DFT results

HSE06-D3(BJ)//r2SCAN+rVV10 predicts that the etch step (*O)2SiF(OH) + HF(g) → (*O)2SiF2 + H2O(g) (HF replacing OH) on OH-terminated a-SiO2, 4.1 OH/nm² (site with one Si atom initially bonded to one F (1.59 Å) and three O (1.59, 1.61, 1.63 Å), 1.45 nm² surface cell) (remark: not checked against measurements; one patch of a glass that a learned potential made; one site of one small amorphous model; the reference surface relaxed to a lower form; the surface is metastable, as it has a lower form) has an adsorption energy before reaction (negative if bound) of -0.44 eV, a reaction energy (from the separated reactants to the separated products) of -0.16 eV, a reaction energy (from the separated reactants to the adsorbed products, before desorption) of -0.45 eV and a desorption energy of the gaseous product of 0.29 eV.

HSE06-D3(BJ)//r2SCAN+rVV10 predicts that the etch step (*Si)2(*SiH)SiH + HCl(g) → (*Si)(*SiH)SiHCl + *SiH (HCl breaking the Si-Si back bond; doped with As; As in place of a subsurface Si, two bonds from the site) on silicon (100) surface in the 2×1 reconstruction with one hydrogen atom at each end of every dimer (cell area 1.18 nm²) (remark: not checked against measurements; a state is metallic, and so sensitive to the k-mesh; its electronic state is in doubt) has an adsorption energy before reaction (negative if bound) of -0.22 eV and a reaction energy (from the separated reactants to the product, at the best site found) of -0.15 eV.

HSE06-D3(BJ)//r2SCAN+rVV10 with a ωB97M-V cluster correction predicts that the etch step (*Ge)(*Si)SiF2 + HF(g) → (*Ge)SiF3 + *SiH (HF breaking the Si-Si back bond; once the site has reacted with 1 HF) on dimerized Si0.5Ge0.5(100)-(2×1) with all dimer atoms singly capped by hydrogen (at the Si that starts bonded to F at 1.60, F at 1.61, Si at 2.35 and Ge at 2.39 Å, whose 2.35 Å bond breaks, 1.22 nm² cell) (remark: not checked against measurements; one random arrangement of the alloy) has an adsorption energy before reaction (negative if bound) of -0.25 eV and a reaction energy (from the separated reactants to the product) of -1.33 eV.

rev-vdW-DF2//r2SCAN+rVV10 gives the reaction NH3(g) → NH2* + H* (dissociative adsorption) at the two atoms of one dimer (bare Ge and bare Ge) on otherwise H-covered Ge(001)-2×1 (2.56 nm² cell) (remark: not checked against measurements) an adsorption energy before reaction (negative if bound) of -0.97 eV and a reaction energy (from the separated reactants to the product) of -0.76 eV.

RPBE//r2SCAN+rVV10 gives the reaction O-H* + SiCl4 → O-SiCl3* + HCl (first ligand exchange) on hydroxylated monoclinic ZrO2(-111) surface with a bridging OH density of 4.5 nm⁻² (1.33 nm² supercell) (remark: not checked against measurements) an adsorption energy before reaction (negative if bound) of 0.02 eV, a reaction energy (from the separated reactants to the separated products) of -0.25 eV and a reaction energy (from the separated reactants to the separated products, at the best site found) of -0.33 eV.

RPBE//r2SCAN+rVV10 predicts that the etch step *HfF5 + HCl(g) → *HfF5-Cl + H (on 1 F) (HCl splitting its H-Cl bond) on HfO2(-111) (monoclinic, fluorinated surface, 18.3 F/nm²) (1.31 nm² supercell) (remark: not checked against measurements; the surface is metastable, as it has a lower form) has an adsorption energy before reaction (negative if bound) of 0.27 eV.

HSE06-D3(BJ)//r2SCAN+rVV10 predicts that the reaction Al(CH3)3(g) → Al(CH3)2* + CH3* (dissociative adsorption; Al(CH3)2 goes to the N atom and CH3 to the Al atom) at two bonded surface atoms (bare Al and bare N) on bare AlN(10-10) (1.23 nm² supercell) (remark: not checked against measurements) has an adsorption energy before reaction (negative if bound) of -3.25 eV and a reaction energy (from the separated reactants to the product) of -3.34 eV.

rev-vdW-DF2//r2SCAN+rVV10 predicts that the reaction O-H* + AlMe2(OiPr) → O-AlMe2* + iPrOH (first ligand exchange) on hydroxylated α-Al2O3(0001), with 15.3 bridging OH per nm² (cell area 1.37 nm²) (remark: not checked against measurements) has an adsorption energy before reaction (negative if bound) of -2.04 eV, a reaction energy (from the separated reactants to the separated products) of -0.54 eV, a reaction energy (from the separated reactants to the separated products, at the best site found) of -0.96 eV, a reaction energy (from the separated reactants to the adsorbed products, before desorption) of -1.83 eV and a desorption energy of the gaseous product of 1.28 eV.